Simulation summary

Sc2GeTe4 (space group C2/m) by the study of doping limits (r²SCAN, against HSE06's band edges) -> VBM-referenced Fermi energy at the hole-doping limit 0.61 eV, n-type doping limit below the conduction band minimum 1.03 eV
Zr3TlO (space group Cmcm), (021) surface by r²SCAN -> work function Φ 4.02 eV